DFT results

At the r²SCAN level, MoNiIr2 in Pmmn shows a σ_abs/V for a small spherical nanoparticle in water at λ = 400–700 nm of 6.1 μm²/μm³ and a σ_abs/V for a small spherical nanoparticle in water at λ = 700–1350 nm of 2.7 μm²/μm³. At the r²SCAN level, ScZr2Mn intermetallic in I4/mmm shows a colour parameter L* of 83, an a* coordinate in CIELAB color space of -3, a b* value of 6 and a metric chroma C*ab of 6. At the r2SCAN+U+rVV10 shifted to the HSE06 gap level, Fe2SbBr8 in C2/m shows a refractive index (589 nm, 33° from c) of 1.82, a refractive index at 589 nm for light polarized along b of 2.11 and a real part of the refractive index at 589 nm with the electric field 35° off the a axis of 2.34. According to r²SCAN, Hf2In intermetallic in P63/mmc has a reflectance dip wavelength of 460 nm and a dip reflectance of 45 %.